{"formula": "Si52N56H16 model of Si-rich a-SiN:H with 13% hydrogen content", "case": "reaction Si-H + HCl → Si-Cl + H2 of one molecule with one Si-H bond, 1.49 Å bond taken as typical, attacked Si (1 H, 1 N, 2 Si), leaving H (1 Si)", "xc": "transition-state theory on r2SCAN+rVV10", "remark": "not checked against measurements; the glass is a bond-switching model; no tunnelling or back reaction", "common logarithm of the preexponential factor A in s⁻¹ (T = 900 °C, zero-point contribution included)": 12.7}
{"formula": "water-induced Si–C bond rupture facilitated by aqueous NH3 in the organosilicate low-k model compound Si(OH)F2-CH3", "case": "1 M etchant, 3 more waters treated explicitly, associative channel", "xc": "PBE0-D3(BJ)/SMD//B3LYP-D4", "remark": "this method missed its lab check; the change with temperature is unreliable", "log10 of the Eyring rate constant per bond (s⁻¹) at 80 °C and 1 M etchant": -10.0}
{"formula": "Pd2Si", "sg": "No. 189", "case": "Fe2P-type, uniaxial tension along [0001], other stress components relaxed", "xc": "r2SCAN", "remark": "past the first instability in r2SCAN", "stiffness of the softest long-wavelength acoustic mode at a tensile strain of 12.5% [GPa]": 11.5, "stiffness of the softest long-wavelength acoustic mode at a tensile strain of 15% [GPa]": 6.1, "stiffness of the softest long-wavelength acoustic mode at a tensile strain of 22.5% [GPa]": -6.9, "stiffness of the softest long-wavelength acoustic mode at a tensile strain of 35% [GPa]": -27.6}
{"formula": "corundum (Al2O3)", "case": "Ga-Mg pair (Ga_Al–Mg_Al), charge +1, spin 1, about C1 symmetry, nucleus: O with 3 Al at 1.83 to 1.92 Å and 1 Mg at 1.96 Å, 4.24 Å from the atom with the most spin", "xc": "HSE06", "¹⁷O A_iso [MHz]": -5.42, "¹⁷O anisotropic hfi parameter (A∥ − a)/2 [MHz]": -7.63, "Voronoi spin population of the atom [electrons]": 0.085, "s-orbital spin population in the atom's PAW sphere [electrons]": 0.002, "atomic p spin population ρp (PAW sphere) [electrons]": 0.076}
{"formula": "non-crystalline SiO2 with free OH at an areal density of 1.4 nm⁻²", "case": "etch step (*O)3Si(OH) + H2O(g) + H2O(g) → (*O)2Si(OH)2 + *OH + H2O(g) (H2O breaking the Si-O back bond, with a second H2O as the proton's relay), four-coordinate Si site, Si-O = 1.62/1.64/1.64/1.66 Å in the initial state, 1.66 Å bond dissociates, 1.45 nm² periodic cell", "xc": "r2SCAN+rVV10", "remark": "one patch of a glass that a learned potential made; one site of one small amorphous model; the surface is metastable, as it has a lower form", "ΔZPE‡ (relative to the adsorbed state) [eV]": -0.02, "zero-point energy correction to the TS energy with respect to the isolated reactants [eV]": 0.21, "vibrational zero-point term in the energy of co-adsorption of both unreacted molecules [eV]": 0.23, "vibrational zero-point energy of the separated products relative to that of the separated reactants [eV]": 0.12}
{"formula": "cubic ZnTe", "sg": "No. 216", "case": "B on the Zn site, charge +1", "xc": "PBEsol", "B self-force constant (same in all directions) [eV/Å²]": 8.1}
{"formula": "amorphous GeSe", "case": "one Ar atom, at one cell's bottleneck, centred 2.47 Å from the nearest atom of the undisturbed glass, closest contact Ar to Se 3.08 Å, at the transition state", "xc": "r2SCAN+rVV10", "remark": "a learned potential made the glass; bonds of the glass change; what the saddle joins is unconfirmed; the barrier is only a lower bound for its path; a lower path may be missing", "Bader atomic charge Q(Ar) [e]": -0.06, "maximum host-atom displacement [angstrom]": 2.25, "glass strain energy [eV]": 1.34, "residual strain energy after gas removal [eV]": 0.63}
{"formula": "freestanding (-111)-oriented monoclinic ZrO2 (P21/c) thin film with a thickness of 6 cation layers", "case": "with 2 H2O taken up on each face, doped with 1 Si for Zr per 44 Å² cell, dopants in the outermost cation layer", "xc": "r2SCAN+rVV10", "remark": "not checked against measurements; includes a lasting rearrangement of the host; sensitive to the arrangement of H", "ΔE_vac(doped) − ΔE_vac(undoped) with ΔE_vac taken as dopant-side face minus far face [eV]": 0.76}
{"formula": "amorphous In-Ga-Zn oxide (In:Ga:Zn = 1:2:1)", "case": "O atom (bonded to 2 Ga and 1 Zn; 3.24 Å from the defect) at an O vacancy holding one H (charge -1; as H on metal; the missing O was bonded to 2 Ga and 1 Zn; nearest metals Ga at 1.4 Å, Ga at 2.1 Å, Zn at 2.6 Å, Ga at 2.9 Å and Ga at 3.1 Å)", "xc": "HSE06 on r2SCAN geometries", "remark": "such values missed their lab check; a learned potential made the glass; it may ionize in a larger cell; metals trap two of the electrons, and in HSE06 such forms are almost never as stable as charge +1", "C_Q (e²qQ/h) of ¹⁷O [MHz]": 5.48}
{"formula": "AuAl2", "sg": "No. 225", "case": "W substitutional on Al (W_Al)", "xc": "r2SCAN", "partial charge on tungsten from Bader analysis [e]": 0.75, "W site moment, m(W) [μB]": 0, "Ω_rel [Å3]": 1.7, "nearest W–Au separation [angstrom]": 2.61, "nearest W–Al separation [angstrom]": 3.00}
{"formula": "cassiterite (SnO2)", "case": "Ga-Nb pair (Ga_Sn–Nb_Sn), charge +1, spin 1/2, about Cs symmetry, nucleus: Sn with 6 O at 2.05 to 2.09 Å, 4.85 Å from the atom with the most spin, mean of 2 alike", "xc": "PBEsol on HSE06 geometries", "Voronoi spin population of the atom [electrons]": -0.001}
{"formula": "Mn substituting for one Cu atom at a depth of 1.8 Å in Cu(100)", "xc": "BEEF-vdW on rescaled rev-vdW-DF2 geometries", "remark": "the same calculation in rev-vdW-DF2 missed its lab check on pure metals", "substitution energy E_sub (references: gas-phase Mn atom, bulk solid Cu) [eV]": -3.03, "E_segr from a like site at 5.4 Å depth to this site (negative if exothermic) [eV]": -0.03}
{"formula": "clean c-TaN(100) with a distorted structure", "case": "intact adsorbed TaCl5, at a coverage of 0.65/nm²", "xc": "r2SCAN on r2SCAN+rVV10 geometries", "remark": "the thin slab distorts; the surface is metastable, as it has a lower form", "work function Φ of the adsorbate/substrate system [eV]": 4.62}
{"formula": "surface reaction Si3H8* + Cl* ⟶ SiH3SiH2SiH2* + HCl* over Si-terminated Mo3Si(110) with 8.9 nm⁻² of preadsorbed Cl", "case": "1.35 nm² of surface per periodic cell", "xc": "harmonic transition-state theory on optB88-vdW//rev-vdW-DF2", "remark": "the same calculation in rev-vdW-DF2 missed its lab check on clean surfaces' barriers; the surface itself rearranges; the layer rearranges into a higher form than its reference, and a lower one may exist; an adsorbed state may be short-lived; the barrier may be too high, as the path starts above the reactants' lowest state", "log10 of the site-normalized backward rate constant in s⁻¹ at unit coverages, 300 °C": -20.3}
{"formula": "amorphous In-Zn oxide (In:Zn = 5:1)", "case": "O atom (bonded to 3 In at 2.03 to 2.10 Å), defect-free, quenched sample 3", "xc": "r2SCAN", "remark": "such values missed their lab check; a learned potential made the glass", "C_Q (e²qQ/h) of ¹⁷O [MHz]": 4.56, "asymmetry parameter η of the electric field gradient tensor": 0.59}
{"formula": "bilayer of GaSe-type GaInTe2 (Te-In-Ga-Te from the bottom) on GaSe-type GaInTe2 (Te-Ga-In-Te from the bottom) sliding from AbbA BccB to AbbA CaaC stacking", "case": "sites labeled bottom to top, uppercase for anions and lowercase for cations", "xc": "rev-vdW-DF2", "remark": "not checked against measurements; sensitive to the choice of valence shells", "shear-type domain boundary energy (Frenkel-Kontorova) [eV/nm]": 0.658, "tensile domain wall energy (Frenkel-Kontorova model) [eV/nm]": 1.064, "tensile domain-wall width w from the Frenkel-Kontorova (FK) model [nm]": 5.72}
{"formula": "chlorinated monoclinic HfO2(-111), with 9.2 Cl per nm²", "case": "reaction Hf(OH)3* + Cl* + H2O(g) → Hf(OH)4* + HCl(g) at a top Hf atom (originally bonded to 4 O and 3 Cl), 1.31 nm² cell", "xc": "RPBE//r2SCAN+rVV10", "remark": "not checked against measurements; a state may be metastable; includes the strain of a crowded layer; may include a rearrangement of the surface", "ΔE of ligand uptake [eV]": -0.99}
{"formula": "Pbcn ZrO2 (111) slab in vacuum (3 cation layers)", "case": "pristine surface, indexed using lattice parameters 5.0, 5.6 and 5.2 Å", "xc": "r2SCAN+rVV10", "remark": "not checked against measurements; the Pbcn crystal isn't quite a minimum; it may have no barrier to the lower form; only metastable", "surface stress along the 7.22 Å cell edge (tensile positive) [N/m]": 4.09, "in-plane surface stress normal to the 7.22 Å lattice vector (positive = tensile) [N/m]": 2.98, "absolute shear surface stress along the 7.22 Å lattice vector [N/m]": 1.19}
{"formula": "α-quartz GeO2", "sg": "P3121", "case": "Al on Ge's site next to N on O's site, charge 0, spin 1, about C1 symmetry, nucleus: O with 2 Ge at 1.73 to 1.74 Å, 2.68 Å from the atom with the most spin", "xc": "r2SCAN on HSE06 geometries", "remark": "in a test radical the isotropic part was over 25% off the all-electron value", "¹⁷O A_iso [MHz]": -9.39, "¹⁷O anisotropic hfi parameter (A∥ − a)/2 [MHz]": -2.65}
{"formula": "monolayer WSe2 capped with amorphous HfO2", "case": "O atom (bonded to 2 Hf at 1.92 to 2.00 Å with an angle of 102°; 3.3 Å from the defect's centre; 1.4 Å into the amorphous HfO2 from the interface) at an O vacancy with added H (charge +1; 1.9 Å into the amorphous HfO2 from the interface) in a stack", "xc": "HSE06 ΔSCF on HSE06+D3(BJ) geometries", "remark": "atoms' shifts narrowly missed their lab check; one small model of the interface", "oxygen 1s binding energy minus its average over the interior of the amorphous HfO2 lacking the defect [eV]": -0.62}
{"formula": "a-InGaZnO (In:Ga:Zn = 4:2:3) with one O atom replaced by Cl", "xc": "HSE06 (relaxed in HSE06)", "remark": "a learned potential made the glass; not checked against measurements; some of the neutral vacancies are shallow in r2SCAN, and may ionise in a larger cell", "standard deviation over sites of the Fermi level, counted upwards from the conduction band minimum, at which the ion takes two electrons and parts into a neutral O vacancy and a distant ion (charge +1) [eV]": 0.18}
{"formula": "a-InZnO (In:Zn = 2:1)", "case": "O atom (bonded to 2 In and 2 Zn; 3.03 Å from the defect) at interstitial H (charge +1; as a hydroxyl; nearest metals Zn at 2.4 Å, Zn at 2.6 Å, In at 2.7 Å, In at 2.9 Å and In at 2.9 Å)", "xc": "HSE06 on r2SCAN geometries", "remark": "such values missed their lab check; a learned potential made the glass; the sign means little, as η is near 1", "C_Q (e²qQ/h) of ¹⁷O [MHz]": 2.06}
{"formula": "thermal ALD of ZrAl3 on Al-terminated D023-ZrAl3(110) from Zr(N(CH3)2)4, then AlH3(N(CH3)3)", "case": "doses: 10 Pa for 2 s then 100 Pa for 10 s, with 5 s purges", "xc": "a mean-field microkinetic model on r2SCAN+rVV10//rev-vdW-DF2 (worse than guessing on published processes)", "remark": "this model missed its lab check; growth from the precursor alone may be false; the model has no sink for the precursor's carbon, so any that stays limits growth; some by-products' volatility is assumed; saturation is unsure, as dense layers rebuild the surface; the cycles deposit an excess of the co-reactant's metal, off the film's composition, with solid AlN favoured; the co-reactant alone keeps depositing its own metal; the cycles swing, perhaps falsely, and their mean is taken", "net per-cycle Al growth at 300 °C [atoms/nm²]": 72000, "net per-cycle Zr growth at 300 °C [atoms/nm²]": 1.6}
{"formula": "a-InZnO (In:Zn = 1:1)", "case": "In atom (bonded to 6 O; 2.57 Å from the defect) at interstitial H (charge +1; as a hydroxyl; nearest metals Zn at 2.2 Å, In at 2.6 Å, In at 2.7 Å, In at 2.7 Å and In at 2.9 Å)", "xc": "r2SCAN", "remark": "not checked against measurements; a learned potential made the glass; without the cell's charged background, about 0.2 eV higher per unit of positive charge; with the core hole its sign may differ", "initial-state ΔBE(In 1s) vs. the In mean in the defect-free film [eV]": 0.00, "initial-state In 1s core-level binding energy shift relative to the same atom in the defect-free structure [eV]": 0.02}